First-principles data

At the r2SCAN meta-GGA level, trigonal C10 Ge1 Si9(10$\bar{1}$3) surface in P3m1, No. 156 (remark: may be polar) shows a specific surface energy of 3.59 J m-2.
According to r2SCAN+rVV10, orthorhombic Ga9 Sb13(010) surface in Amm2, No. 38 has an ionization potential of 4.70 eV.
At the r2SCAN+rVV10 level, the (100) surface of Cs2CdGeTe4 in Pca21 shows a specific surface energy of 0.34 J m-2.
According to r2SCAN meta-GGA, the (0001) surface of BaSnTe2 in R-3m has a specific surface energy of 0.22 J m-2.
According to r2SCAN meta-GGA, cubic Mg1 Ru4 Sc3 in Im$\bar{3}$m, No. 229 has a density of 7.34 g/cm3, an energy relative to competing phases of 96 meV per atom, a cohesion energy of 5.22 eV per atom and a density of states at the Fermi energy of 0.97 per eV per atom.
At the r2SCAN+rVV10 level, rhombohedral Au3 Cs2 in R$\bar{3}$m, No. 166 shows a heat of formation of -0.23 eV per atom.
According to a thermal average over PBEsol's bands (fitted to HSE06's, with spin-orbit coupling), rhombohedral Al1 Be1 P1 Te1 in R3m, No. 160 (carriers: electrons) has an electron conductivity effective mass (HSE06) of 0.356 m_0.
At the HSE06 hybrid DFT level, 2H-SiC (temperature: 300) shows a lattice thermal conductivity (LTC) along the highest-LTC direction, HSE06-BTE, 300 K of 554.00 W m⁻¹ K⁻¹, an orientation-averaged phonon thermal conductivity at 300 K excluding phonon-isotope scattering (BTE with the HSE06 hybrid functional) of 602.06 W m⁻¹ K⁻¹, a four-phonon scattering fraction for heat-carrying phonons at 300 K (BTE, HSE06) of 1.3 %, a mean free path above which phonons carry half of the heat at 300 K (Boltzmann transport, HSE06) of 1116.5 nm, a lattice thermal conductivity along the a axis at 300 K from the Boltzmann transport equation with HSE06 of 554.00 W m⁻¹ K⁻¹ and a HSE06-BTE κ$_{l}$ ∥ b at 300 K of 554.00 W m⁻¹ K⁻¹. In the lab, SiC (6H, P63mc) shows a thermal conductivity of 4.9 W/(cm K) (single crystal, in the basal plane, 300 K, n-type, N impurity 1e17 per cm3, longitudinal heat flow).
According to r2SCAN with independent particles and HSE06's gap, triclinic Br4 F10 H4 Si3 Y4 in P$\bar{1}$, No. 2 has a polarization-dependent absorption edge shift of 2.41 eV, an ε$_{∞}$ (IPA) of 3.26, a theoretical maximum solar cell efficiency for a film 500 nm thick of 2.8 % and an abs. coeff. (589 nm) of 0.00 per μm.
At the r2SCAN meta-GGA level, Li5Tl2 in R-3m shows a hyperbolic bandwidth of 0.00 eV, a C* value in CIELAB colour space of 25, a CIELAB L* of 81, a CIELAB red–green component of 3, a b* value of 25 and a plasma energy (minimum over polarisation directions) of 5.86 eV.
At the Eliashberg theory (on r2SCAN's linear response, with PBEsol's spin-orbit correction) level, ScHfN2 in R-3m shows an electron–phonon coupling constant times mean square phonon energy (r2SCAN, including any spin–orbit correction) of 979 meV² and an ω$_{ln}$ of 37.6 meV.
At the r2SCAN meta-GGA level, bcc Cr (spin polarization neglected) shows a heat of formation of 0.26 eV per atom.
According to r2SCAN meta-GGA, tetragonal Pt1 S1 in P4$_{2}$/m, No. 84 has a G of 56 GPa and a Young's modulus E of 150 GPa.
According to r2SCAN meta-GGA, Rb2Mo2O7 in Cmce has a density of 3.85 g/cm3 and a cohesion energy of 5.19 eV per atom.
According to r2SCAN meta-GGA, tetragonal Ru1 Ta3 in P4/mmm, No. 123 has a calculated VBM–CBM gap of 0.00 eV.
According to HSE06 hybrid DFT, Ge2Si2IBr in P3m1 has a calculated minimum direct energy gap of 1.26 eV.
At the r2SCAN meta-GGA level, monoclinic O5 P2 in C2/c, No. 15 shows a heat of formation of -1.96 eV per atom. As measured, P4O10 (phase not stated) has a formation enthalpy of -2942 kJ/mol (298 K, relative to red phosphorus).
According to r2SCAN meta-GGA, RbBiMo2O8 in P21/c has a cell volume per atom of 15.5 A^3/atom.
According to r2SCAN, without spin-orbit coupling, over all directions, rhombohedral Bi1 Se6 Tl1 Zr2 in R$\bar{3}$, No. 148 has an electron band mass of 2.30 m_0.
At the the bands' velocities (r2SCAN, with PBEsol's spin-orbit correction) level, hexagonal B5 Be1 Hf3 in P$\bar{6}$2m, No. 189 (spin-orbit: if heavy) shows an ω$_{p}$ (r2SCAN + SOC correction, if any) of 5.06 eV.
According to r2SCAN meta-GGA, tetragonal Ba1 O20 Rb6 Si8 in P4/mbm, No. 127 has a calculated VBM–CBM gap of 4.78 eV.
According to r2SCAN with independent particles and HSE06's gap, monoclinic F10 Si3 in C2, No. 5 has an Abbe value of 10.0, an ε$_{∞}$ (IPA) of 1.77, a theoretical maximum solar cell efficiency for a film 500 nm thick of 2.5 % and an abs. coeff. (589 nm) of 0.00 per μm.
According to r2SCAN+U, Mg16Ni21O40 in C2/m (temperature: 300) has a r2SCAN+U BTE 4ph share of heat-carrying phonon scattering at T = 300 K of 2.8 % and a r2SCAN+U BTE phonon MFP at 50% thermal conductivity accumulation at 300 K of 123.1 nm.
At the r2SCAN meta-GGA level, orthorhombic Ta1 W2 in Fmmm, No. 69 shows a G of 111 GPa and a Young's modulus E of 295 GPa.
According to HSE06 hybrid DFT, orthorhombic Ac2 O3 in Cmcm, No. 63 has a calculated VBM–CBM gap of 4.77 eV.
At the r2SCAN+rVV10 level, Pd3Te4 in R-3m shows a G of 25 GPa and a Young's modulus E of 67 GPa.
According to r2SCAN meta-GGA, cubic Co1 Ga1 Sn1 in F$\bar{4}$3m, No. 216 has a current spin polarisation (positive for majority spin) of 0.00 %, an ω$_{p}$,min over all directions of 6.42 eV, a maximum plasma frequency over all directions of 6.42 eV, a ρλ product of 7.9 10⁻¹⁶ Ω m², a ρλ figure of merit along the optimum axis of 7.9 10⁻¹⁶ Ω m² and a resistivity–mean free path product along the least favorable axis of 7.9 10⁻¹⁶ Ω m².
According to phonons alone in r2SCAN, at 300 K, tetragonal B1 Ca1 N1 Ni1 in P4/nmm, No. 129 has an electron mean free path λ at 300 K (r2SCAN) of 10.6 nm.
At the r2SCAN meta-GGA level, orthorhombic Ru1 Se1 Te1 in Pmn2$_{1}$, No. 31 shows a density of 8.21 g/cm3, an energy relative to competing phases of 24 meV per atom and a cohesion energy of 4.14 eV per atom.
At the ensemble Monte Carlo (on r2SCAN's valleys corrected by HSE06) level, spinel ZnIn$_{2}$S$_{4}$ (bands: hse06, direction: fastest, kelvin: 300, field: 100, length: 50) shows an electron drift mobility in the field direction from Monte Carlo simulation of 560 cm²/Vs.
At the r2SCAN+U level, triclinic Ca7 Cr4 O24 P2 in P1, No. 1 shows a cell volume per atom of 14.7 A^3/atom.
At the r2SCAN meta-GGA level, rhombohedral Co1 Ge1 Ni1 Sb1 Zr2(10$\bar{1}$4) surface in R3m, No. 160 (spin polarization neglected) (remark: may be polar) shows a specific surface energy of 2.06 J m-2.